Simulation summary

Crystal, Functional, Remark, Reaction energy (each species adsorbed separately) [eV]
reaction Mo((CH3)3CN)2(N(CH3)2)2* + O* → Mo((CH3)3CN)2(CH3NCH2)(N(CH3)2)* + OH* on Mo(110), rev-vdW-DF2, this method puts whole depositions too far uphill, 0.22